With r2SCAN meta-GGA, we obtain for Rb3LuBr6 [R-3, No. 148] a static ε_r of 6.